Simulation summary

VMg14CuO16 (Pmmm)
functional: HSE
highest V on-site moment magnitude within atom-centered spheres: 1.80 μ_B
highest Cu on-site moment magnitude within atom-centered spheres: 0.32 μ_B